DFT results

Q: What does HSE06+D3(BJ) give for Hf2H4SeS3 in Cm, no. 8?
A: The formation energy is -1.04 eV/atom.

Q: What does r2SCAN give for Zn2Ga2O5 in R3m, no. 160?
A: The formation energy is -1.84 eV/atom.

Q: What does HSE06 give for CsRb3H4Po4 in Imm2, no. 44?
A: The formation energy is -0.57 eV/atom.

Q: What does MACE-MPA-0 (machine-learned potential) give for TiNbRu4Rh2Al4 in C2/m, no. 12?
A: The formation energy is -0.76 eV/atom.